- hydroxylated wurtzite ZnO(0001) (5.6 bridging OH/nm²), reaction MoF6 → MoF5* + F*, 1.08 nm² cell, gas at 10 Pa: transition-state theory on r²SCAN+rVV10 (remark: this method missed its lab check on sticking probabilities; includes a rearrangement of the surface; other bonds change too; the polar slab has an unscreened field) Arrhenius activation energy at 250 °C, relative to the adsorbed state 0.22 eV, base-10 logarithm of the Arrhenius A factor for reaction from the adsorbed precursor state in s⁻¹ at 250 °C 13.1, base-10 logarithm of the unimolecular rate constant from the adsorbed state in s⁻¹ at 250 °C 11.0, lg(r$_f$ / s⁻¹) per site, reverse reaction excluded, T = 250 °C 4.2
- chlorinated monoclinic HfO$_2$($\bar{1}$11) surface with 2.3 terminal and 6.9 bridging Cl atoms per nm², reaction Cl* + MoF6 → F* + MoF5Cl, 1.31 nm² cell: r²SCAN+rVV10 (remark: includes the strain of a crowded layer; the saddle covers only part of the step) Mo–Cl separation at the saddle point for the bond that forms 2.68 Å, F–Hf separation at the saddle point for the bond that forms 2.76 Å, Mo–F separation at the saddle point for the bond that breaks 1.92 Å, Cl–Hf separation at the saddle point for the bond that breaks 2.66 Å, lower bound on the saddle-point imaginary frequency 68 cm^-1, zero-point energy correction to the transition-state energy relative to the separated reactants 0.05 eV
- (101)-oriented α-cristobalite SiO$_2$ capped with 4.9 Cl atoms per nm² of surface, MoCl5 adsorbed, 1.63 nm² cell: r²SCAN+rVV10 minimum interatomic distance between Mo of the adsorbed molecule and Cl of the substrate surface 3.36 Å, net charge of the adsorbed molecule by Bader charge analysis -0.01 e
- clean TiN(100), reaction C6H5S* + H2 → PhSH + H* at a full inhibitor layer of benzenethiol (bound by PhSH → C6H5S* + ½ H2; 2.8 per nm²), 1.78 nm² cell: r²SCAN+rVV10 Bader charge of the reacting Ti atom at the transition state 1.87 e, Bader charge of the reacting S atom at the transition state -0.20 e
- bare Mo(110) versus hydroxylated monoclinic ZrO2(-111), with 4.5 bridging OH per nm², initial uptake of tricarbonyl(cycloheptatriene)molybdenum with no inhibitor, precursor at 10 Pa: transition-state theory on r²SCAN+rVV10 (no better than guessing on published processes) (remark: this method missed its lab check on sticking probabilities; first steps on ideal surfaces, not a film's selectivity; the limits are for a further step that takes 1 s or no time; this approach missed its lab check on selectivity; uptake on Mo(110) may be too high) lower limit of log10 of the uptake-rate ratio Mo(110)/ZrO$_2$ at 150 °C 1.0, lower limit of log10 of the uptake-rate ratio Mo(110)/ZrO$_2$ at 250 °C 2.0, lower limit of log10 of the uptake-rate ratio Mo(110)/ZrO$_2$ at 350 °C 2.7, upper limit of the log10 uptake-rate ratio Mo(110)/ZrO$_2$ at 150 °C 11.3, upper limit of the log10 uptake-rate ratio Mo(110)/ZrO$_2$ at 250 °C 12.7, upper limit of the log10 uptake-rate ratio Mo(110)/ZrO$_2$ at 350 °C 13.2
- distorted cubic TaN(100), bare, reaction [C2H6N]* + HfCl4 → Cl* + [C2H6N]HfCl3 at a full inhibitor layer of bis(dimethylamino)dimethylsilane (bound by SiMe2(NMe2)2 → SiC4H12N* + C2H6N*; 1.3 per nm²), 1.54 nm² cell: r²SCAN+rVV10 (remark: not checked against measurements; from a constrained structure, not a true saddle; its electronic state is in doubt; the ideal slab's distortion is peculiar to this cell; the true top may be higher) saddle-point energy relative to the isolated reactants -0.38 eV, surface reaction barrier starting from the adsorbed state 1.44 eV
- Cl-terminated Si(100)-(2×1), one Cl per surface dimer atom, (1-ethyl-1,4-cyclohexadiene)(ethylbenzene)ruthenium adsorbed, 1.18 nm² cell: transition-state theory on rev-vdW-DF2//r²SCAN+rVV10 (remark: not checked against measurements; an electron probably moves on adsorption; crowded by its periodic images) activation energy of non-dissociative desorption at 250 °C (Arrhenius) 0.57 eV, log10 of the first-order rate constant for molecular desorption in s⁻¹ at 150 °C 11.2, log10 of the first-order rate constant for molecular desorption in s⁻¹ at 250 °C 12.6
- amorphous RuO$_2$ film on Ru(0001) bearing 3.8 OH/nm² (model of the native oxide on Ru), reaction C4H12NSi* + H2 → C4H13NSi + H* at a full inhibitor layer of bis(dimethylamino)dimethylsilane (bound by SiMe2(NMe2)2 + H* → SiC4H12N* + C2H7N; 1.9 per nm²), 1.57 nm² cell, gas at 10 Pa: transition-state theory on optB88-vdW//r²SCAN+rVV10 (remark: r2SCAN+rVV10 missed its lab check on layers' densities and losses; its electronic state is in doubt; one patch of a glass that a learned potential made; the reference surface relaxed to a lower form; with estimated vibrations) base-10 logarithm of the unimolecular rate constant from the adsorbed state in s⁻¹ at 250 °C -7.9
- Si(100)(2×1) with each dimer carrying one OH and one H, the OH all on one side of the dimer row, vs. amorphous SiO$_2$ with 4.1 OH/nm², initial uptake of bis(cyclopentadienyl)ruthenium with no inhibitor, precursor at 10 Pa: transition-state theory on r²SCAN+rVV10 (no better than guessing on published processes) (remark: this method missed its lab check on sticking probabilities; first steps on ideal surfaces, not a film's selectivity; one patch of a glass that a learned potential made; the slab has a lower form; this approach missed its lab check on selectivity; uptake on hydroxylated Si may be too high) log10 of the adsorption rate ratio hydroxylated Si/SiO$_2$ at 150 °C -2.9, log10 of the adsorption rate ratio hydroxylated Si/SiO$_2$ at 250 °C -2.5, log10 of the adsorption rate ratio hydroxylated Si/SiO$_2$ at 350 °C -2.7
- clean (0001) surface of ruthenium, reaction [C8H18O3P]H* + HfCp(NMe2)3 → [C8H18O3P]Hf(C5H5)(NMe2)2* + HNMe2 (HfCp(NMe2)3 = (cyclopentadienyl)tris(dimethylamido)hafnium) at a full inhibitor layer of octylphosphonic acid (bound by OctPO3H2 → PC8H18O3* + ½ H2; 5.7 per nm²), 1.57 nm² cell: rev-vdW-DF2//r²SCAN+rVV10 (remark: not checked against measurements; a lower path may exist; a structure isn't fully relaxed; an inhibitor lifts off the surface, over an unknown barrier; from a constrained structure, not a true saddle) saddle-point energy relative to the isolated reactants 11.49 eV, surface reaction barrier starting from the adsorbed state 11.92 eV
- a-Al$_2$O$_3$, 7.2 OH·nm⁻², with O-Ru(C$_5$H$_5$)* from ruthenocene (O-H* + RuCp2 → O-Ru(C$_5$H$_5$)* + CpH), H2 adsorbed, 1.11 nm² cell, gas at 10 Pa: transition-state theory on HSE06-D3(BJ)//r²SCAN+rVV10 (remark: not checked against measurements; a bond of the adsorbed molecule is much longer than in the gas; one patch of a glass that a learned potential made; the slab has a lower form) log10 of the equilibrium site occupancy (fraction of sites) by the intact molecule at 250 °C, neglecting reactions -9.6
- clean (0001) surface of cobalt, reaction [C4H7O]* + Ru(tmm)(CO)3 → [C4H7O]Ru(tmm)(CO)2* + CO (Ru(tmm)(CO)3 = tricarbonyl(trimethylenemethane)ruthenium) at a full inhibitor layer of butanal (bound by butanal → C4H7O* + ½ H2; 6.1 per nm²), 1.47 nm² cell: rev-vdW-DF2//r²SCAN+rVV10 (remark: not checked against measurements; from a constrained structure, not a true saddle) saddle-point energy relative to the isolated reactants 6.22 eV, surface reaction barrier starting from the adsorbed state 6.54 eV
- OH-terminated a-MoO$_3$ (4.1 OH/nm²) as a model for molybdenum native oxide, reaction Ru(PhEt)(Et-chd) → C16H21Ru* + H* (by C-H scission; Ru(PhEt)(Et-chd) = (1-ethyl-1,4-cyclohexadiene)(ethylbenzene)ruthenium), 1.46 nm² cell, gas at 10 Pa: transition-state theory on rev-vdW-DF2//r²SCAN+rVV10 (remark: this method missed its lab check on sticking probabilities; a by-product's leaving isn't counted; a lower path may exist; an upper limit; from a constrained structure, not a true saddle; its electronic state is in doubt; one patch of a glass that a learned potential made; other bonds change too; the product can fall back, so it assumes a further step that takes 1 s; with estimated vibrations) log10(net TOF / s⁻¹) at 150 °C, without competing reactions -8.6, log10(net TOF / s⁻¹) at 250 °C, without competing reactions -7.1, log10(net TOF / s⁻¹) at 350 °C, without competing reactions -7.5, log10(net TOF / s⁻¹) at 450 °C, without competing reactions -8.6
- clean (110) surface of tungsten, reaction C8H10N* + H2 → PhNMe2 + H* at a full inhibitor layer of N,N-dimethylaniline (bound by PhNMe2 → C8H10N* + ½ H2; 2.0 per nm²), 1.48 nm² cell, gas at 10 Pa: transition-state theory on r²SCAN+rVV10 (remark: this method missed its lab check on layers' densities and losses) Arrhenius activation energy at 250 °C, relative to the adsorbed state 0.30 eV, base-10 logarithm of the Arrhenius A factor for reaction from the adsorbed precursor state in s⁻¹ at 250 °C 9.9, base-10 logarithm of the unimolecular rate constant from the adsorbed state in s⁻¹ at 250 °C 7.0, log10 of the reaction probability per impingement at T = 250 °C -17.3
- clean (111) surface of copper, reaction [C4H11O3Si]H* + Ru(EtCp)2 → [C4H11O3Si]Ru(EtCp)* + EtCpH (Ru(EtCp)2 = bis(ethylcyclopentadienyl)ruthenium) at a full inhibitor layer of butyltrihydroxysilane (bound by Si(nBu)(OH)3 → SiC4H11O3* + ½ H2; 5.4 per nm²), 1.48 nm² cell, gas at 10 Pa: transition-state theory on rev-vdW-DF2//r²SCAN+rVV10 (remark: not checked against measurements; from a constrained structure, not a true saddle; the reference layer relaxed to a lower form; with estimated vibrations) base-10 logarithm of the unimolecular rate constant from the adsorbed state in s⁻¹ at 250 °C -51.2
- amorphous Si3N4 with 4.3 F and 4.3 NH per nm², reaction Ru(PhEt)(Et-chd) → Ru(PhEt)* + Et-chd (Ru(PhEt)(Et-chd) = (1-ethyl-1,4-cyclohexadiene)(ethylbenzene)ruthenium), 1.16 nm² cell: r²SCAN+rVV10 (remark: this method missed its lab check on barriers; a higher saddle may lie on the way; a lower path may exist; an approximate top, which may be no true saddle; its edge-sharing tetrahedra may be unusually reactive; one patch of a glass that a learned potential made; the slab has a lower form) saddle-point energy relative to the isolated reactants 1.09 eV